Simulation summary

rhombohedral PdCu [R$\bar{3}$m] | HISS | average DOS within approximately ±0.2 eV of the Fermi level 0.289 states/eV per atom | mean magnitude of the group velocity on the Fermi surface 9.124 10⁵ m/s